formula & symmetry & system & functional & remark & result & lab value \\
\hline
cubic HfFeZn$_4$ & F$\bar{4}$3m & - & HSEsol & doubtful: a missing or small moment may come from starting with too little spin, or none & theoretical maximum gap around the Fermi energy 0.337 eV; theoretical gap between the highest occupied and lowest unoccupied levels 0.337 eV & - \\
monoclinic LiCu$_2$TaSe$_2$S$_2$ & P2 & - & DFT-HSE06 & - & theoretical energy band gap 2.67 eV & - \\
rhombohedral Hf$_3$NbN$_4$(11$\bar{2}$0) & R$\bar{3}$m & 6.3 Å film & optPBE-vdW & doubtful: it includes the strain energy of another functional's geometry & specific surface energy 2.71 J/m^2 & - \\
Pt5Al & Cmmm & - & DFT (LDA) & - & theoretical energy band gap 0.00 eV & - \\
IrNiSe4 & C2/m & neutral Ir vacancy, 36-atom cell, from the pure elements & N12 & doubtful: it includes the strain energy of another functional's geometry & ΔE$_f$ 1.65 eV & - \\
monoclinic V$_5$S$_8$ (pentavanadium octasulfide) & C2/m & point defect Zn$_\text{V}$ (site 1 of 3), 1 in 10 & PBEsol+DMFT & - & largest long-lived d-shell local moment in the paramagnetic state 1.862 μ_B; largest instantaneous d-shell moment m$_{inst}$ 2.346 μ_B & - \\
trigonal ScCoP & P31m & neutral point defect V$_\text{Co}$, 27-atom cell, from the pure elements & DFT-r2SCAN & - & ΔE$_f$ 0.75 eV & - \\
orthorhombic BaSrHfS$_4$ & Cmmm & - & DFT-PBEsol & doubtful & directionally averaged hole effective mass (harmonic mean) 0.821 m_0 & - \\
orthorhombic HfSn$_2$SiO$_8$ & Immm & - & DFT (LDA) & - & conduction-band effective mass 0.30 m_0 & - \\
monoclinic Tl$_5$BiSe$_4$(1 1 0) & C2/m & 8.3 Å film & TASK & - & electron affinity (EA) 2.04 eV & - \\
rhombohedral beta-CuCNS & - & point defect Cd$_\text{Cu}$, 6.25% Cd & DFT-r2SCAN & - & total spin magnetic moment of the cell 1 μ_B; maximum local spin moment 0.185 μ_B & - \\
tetragonal Au$_2$AgZn(1 1 0) & P4/mmm & 10.4 Å film & rVV10 & doubtful: it includes the strain energy of another functional's geometry & specific surface energy 0.96 J/m^2 & - \\
monoclinic Ag$_2$SnSe$_3$ & Cm & neutral point defect V$_\text{Se}$ (next to 2 Ag and 2 Sn), 36-atom cell & PBE0-1/3 & doubtful & theoretical maximum gap around the Fermi energy 1.657 eV; theoretical gap between the highest occupied and lowest unoccupied levels 1.657 eV & undoped Ag2SnSe3 (phase not stated): band gap 0.81 eV (293 K, photoelectric measurements) \\
RuCoSi2 & P21 & (001) surface, 9.2 Å film & DFT-PBEsol & - & average nearest-neighbor distance 2.325 angstrom; extent of the slab's atomic coordinates along the surface normal 7.569 angstrom; shortest nearest-neighbor distance 2.263 angstrom & - \\
tetragonal CaIn$_6$Ga & P4/mmm & - & mTASK & - & density of states within about 0.4 eV of the Fermi energy 0.365 states/eV per atom & - \\
Al6N4PSb & Cm & neutral Al vacancy (site 2 of 6), 24-atom cell & DFT-r2SCAN & - & density of states within about 0.4 eV of the Fermi energy 0.199 states/eV per atom & - \\
Au5Cu & P4/mmm & (110) surface, 6.1 Å film & HISS & doubtful: it includes the strain energy of another functional's geometry & specific surface energy 1.08 J/m^2 & - \\
WRh4Pt4 & I4/mmm & - & DFT-PBEsol & - & density of states within about 0.2 eV of the Fermi energy 0.943 states/eV per atom; G$_{Hill}$ 148.6 GPa; E$_{VRH}$ 383.1 GPa; elastic stiffness c11 520.3 GPa; elastic stiffness c12 158.0 GPa; elastic stiffness c13 231.7 GPa & - \\
rhombohedral ordered ZrW$_{0.5}$Mo$_{1.5}$ & R$\bar{3}$m & - & TM & - & ΔH$_f$ -0.12 eV/atom & - \\
rhombohedral Si$_6$C & R3m & neutral point defect C$_\text{Si}$ (site 5 of 12), 42-atom cell & DFT-HSE06 & - & density of states within about 0.4 eV of the Fermi energy 0.028 states/eV per atom & - \\
IrRhZnSn & F-43m & (110) surface, 4.4 Å film & PBEsol+DMFT & - & largest long-lived d-shell local moment in the paramagnetic state 0.108 μ_B; largest instantaneous d-shell moment m$_{inst}$ 1.135 μ_B; quasiparticle mass enhancement factor m*/m$_b$ 1.094 & - \\
orthorhombic Ir$_5$Rh$_3$ & Cmmm & point defect Ag$_\text{Rh}$ (next to 10 Ir and 2 Rh), 1 in 12 & SG4 & doubtful: it includes the strain energy of another functional's geometry & substitution energy E$_{sub}$ 1.64 eV & - \\
cubic NbO (niobium monoxide) & Pm$\bar{3}$m & point defect W$_\text{Nb}$, 8.33% W & DFT (LDA) & - & density of states within about 0.4 eV of the Fermi energy 0.454 states/eV per atom & - \\
CaGa4O7 & C2/c & Pb substituting for Ga (site 2 of 2), 1 in 8 & DFT-r2SCAN & - & substitution energy E$_{sub}$ 3.91 eV & - \\
CoAg & P-3m1 & Ni substituting for Co (3-fold site), 25% Ni & DFT-HSE06 & doubtful: the run may have ended in a false, metastable or unconverged electronic or spin state & density of states within about 0.4 eV of the Fermi energy 0.366 states/eV per atom; spin polarization near the Fermi level -37.39 %; total spin magnetic moment of the cell 7.081 μ_B; maximum local spin moment 2.189 μ_B & - \\
Ge7Si6C3 & R3m & As substituting for Ge (site 1 of 7), 4.76% As & OFR2 & - & density of states within about 0.4 eV of the Fermi energy 0.171 states/eV per atom & - \\
Mn3Ga2Al2 & - & (100) film, about 8 Å thick (on the ordered crystal's own axes) & LDA+SOC & - & E$_{vac}$ − E$_F$ 4.54 eV & - \\
tetragonal Cu$_4$MnSe$_4$(0 0 1) & I$\bar{4}$2m & 11.1 Å film & DFT-PBEsol & - & density of states within about 0.2 eV of the Fermi energy 0.411 states/eV per atom; spin polarization near the Fermi level 95.43 %; maximum local spin moment 3.190 μ_B & - \\
Ba2Cu2Cr2TeS5 & Pm & - & SevenNet-0 (machine-learned potential) & - & ΔH$_f$ -0.96 eV/atom & - \\
trigonal Sc$_3$Ir$_2$Co & P$\bar{3}$m1 & point defect Zr$_\text{Sc}$ (next to 1 Co and 7 Ir), 5.56% Zr & DFT-HSE06 & doubtful & total spin magnetic moment of the cell 3.566 μ_B & - \\
trigonal CdI$_2$ (cadmium iodide) & P$\bar{3}$m1 & point defect Se$_\text{I}$ (site 2 of 5), 1 in 30 & r2SCAN+D3(BJ) & - & substitution energy E$_{sub}$ 1.88 eV & - \\
cubic LaYAgCu(1 1 0) & F$\bar{4}$3m & 10.2 Å film & DFT-PBEsol & - & density of states within about 0.2 eV of the Fermi energy 0.961 states/eV per atom & - \\